Calculated properties

When ScHo3O6 (space group #206) is calculated with HSE06, the density is 7.61 g/cm³ and the energy above competing phases is 26 meV/atom.
When Mo4O11 (space group Pc) is calculated with r2SCAN+U, the density is 4.03 g/cm³ and the energy above competing phases is 4 meV/atom.
We ran r2SCAN+rVV10 on A15 triniobium aluminide and found that its density is 7.34 g/cm³, its cohesive energy is 6.23 eV/atom and its states at Fermi level is 1.625 per eV per atom. Measurements on it find a density of 7.2 g/cm³.
We ran r2SCAN+rVV10 on In2AgSbTe2 (space group #119) and found that its density is 5.84 g/cm³, its energy above competing phases is 17 meV/atom and its cohesive energy is 2.99 eV/atom.
When KTl(CN)4 (potassium tetracyanothallate(III)) (space group #88) is calculated with r2SCAN+rVV10, the density is 2.94 g/cm³, the energy above competing phases is 516 meV/atom and the cohesive energy is 4.99 eV/atom.
We ran r2SCAN on Cu4Y3Si4 (space group #71) and found that its density is 5.71 g/cm³, its energy above competing phases is 13 meV/atom, its cohesive energy is 4.91 eV/atom and its states at Fermi level is 0.20 per eV per atom.
When Al5Cu7Dy (space group #44) is calculated with r2SCAN, the density is 6.67 g/cm³, the energy above competing phases is 99 meV/atom and the states at Fermi level is 0.33 per eV per atom.
We ran r2SCAN on Ti6C2O (space group P42/mnm) and found that its density is 4.73 g/cm³, its energy above competing phases is 4 meV/atom, its cohesive energy is 6.31 eV/atom and its states at Fermi level is 0.50 per eV per atom.